Hf6CoAl2 [P-62m], (10-10) surface, no spin
functional: r2SCAN
work function: 4.14 eV

MnFe5 [Amm2]
functional: r2SCAN
density: 7.34 g/cm³
energy above competing phases: 150 meV/atom
cohesive energy: 4.28 eV/atom
states at Fermi level: 0.71 per eV per atom

NaPd3Sn2 [P6mm]
functional: r2SCAN
volume: 20.4 Å³/atom

Tl2ZrTe3 [P2_1/m]
functional: r2SCAN+rVV10
volume: 33.0 Å³/atom

CdZnGe2Sb4 [I-4]
functional: r2SCAN+rVV10
bulk modulus: 52 GPa

Ca3Ag5 [P-62m], compare: mixture
functional: PBEsol against the same mixture relaxed again
energy in PBEsol above the mixture of its competing phases: 23 meV per atom

pyrochlore bismuth tin oxide [Fd-3m]
functional: r2SCAN+rVV10
shear modulus: 81 GPa
Young's modulus: 211 GPa

Hf3Te2 [I4/mmm]
functional: vdW-DF-cx
density: 10.99 g/cm³
energy above competing phases: -6 meV/atom
states at Fermi level: 0.47 per eV per atom

Ca3GaO(100) slab [Pm-3m]
functional: r2SCAN
remark: on the Ca2O side of (100), N next to Ca, H to O
energy of NH3's fragments side by side in r2SCAN: -0.20 eV

BaHf(BO3)2 [R-3c]
functional: PBEsol
magnetic moment: 0.00 μB/atom

Ba6Au3Sb [Amm2]
functional: r2SCAN
volume: 38.7 Å³/atom

Rb8Na [I4/mmm]
functional: r2SCAN+rVV10
density: 1.54 g/cm³
energy above competing phases: 9 meV/atom
cohesive energy: 0.85 eV/atom
states at Fermi level: 0.65 per eV per atom

Nb2Te(001) slab [P2_1/m]
functional: r2SCAN+D4
work function: 3.79 eV

Cu2B2Te3Se [C2]
functional: r2SCAN
magnetic moment: 0.00 μB/atom

ScSbS3 [Pnma]
functional: r2SCAN+rVV10
formation energy: -1.27 eV/atom

Ga2AlTe3 [C2/m]
functional: HSE06
computed least direct gap: 2.06 eV
computed band gap with spin-orbit coupling: 1.96 eV